First-principles data

Pt5S4Se3Te3 (P1), As_S (site 4 of 4), site fraction 1/8 by rVV10 -> substitution energy 0.36 eV